DFT results

formula; case; theory; remark; defect-induced band shift in cation layer 1 with respect to the Fermi level [eV]; defect-induced band shift in cation layer 2 with respect to the Fermi level [eV]; defect-induced band shift in cation layer 3 with respect to the Fermi level [eV]; defect-induced band shift in cation layer 4 with respect to the Fermi level [eV]; defect-induced band shift in cation layer 5 with respect to the Fermi level [eV]; defect-induced band shift in cation layer 6 with respect to the Fermi level [eV]
shorted FeCAP made of (001)-oriented Pca21 Hf0.5Zr0.5O2 and (111)-oriented, titanium-terminated TiC electrodes; 8 cation planes thick, ordered alloy, rock-salt TiC strained to fit the film, abrupt single-domain model, polarization counted from cubic fluorite, polarized from bottom to top, with one O moved from the film's outermost layer into the electrode at the top interface, one per 79 Å², neutral cell, planes counted from the interface that the polarization points away from; r2SCAN+rVV10; "not checked against measurements; an electrode reconstructed; the defect may be spread over several sites; the film became distorted at an interface"; 0.02; 0.05; 0.07; 0.09; 0.12; 0.15